DFT results

compound  case  method  remark  binding energy (positive if bound) relative to interstitial F 3.1 Å into the amorphous SiO2 (Fermi level at the VBM of 4H-SiC) [eV]
O vacancy with added F near the interface of SiO2 on the polar faces of 4H-SiC (model 3)  a-SiO2, 0.8 Å from interface 1 with the Si-terminated (0001) face of 4H-SiC  HSE06 hybrid DFT  one site in one model; its depth differs with its charge; not checked against measurements  4.34